DFT results

Task: estimate the PBEsol on HSE06 geometries result for an O-site vacancy in θ-Al2O3 (charge +1, spin 1/2, on the O site with 3 Al at a mean 1.83 Å, about Cs symmetry, nucleus: Al with 3 O at 1.74 to 1.77 Å, with the most spin) (remark: this charge is never the stable one).
Answer: ²⁷Al CQ 10.9 MHz and atomic spin population (Voronoi partitioning) 0.397 electrons

Task: estimate the DD-PBE0 on HSE06 geometries result for a complex of B incorporated on the Al sublattice and an Al-site vacancy in AlN (charge -2, spin 1/2, about C1 symmetry, nucleus: Al with 4 N at 1.87 to 1.92 Å, 4.29 Å from the atom with the most spin).
Answer: ²⁷Al CQ 2.45 MHz and atomic spin population (Voronoi partitioning) 0.010 electrons